DFT results

r2SCAN+rVV10 predicts that C₂₀H₁₄F₂O₃ (P-1, #2) has a hole effective mass at 16° from the a axis of 14 mₑ, a hole effective mass at 20° from [1−11] of 24 mₑ and a hole effective mass at 7° from [111] of 33 mₑ.

r2SCAN meta-GGA gives La₂Pt₂Si (Immm, #71) a ΔH_f of -1.1 eV per atom.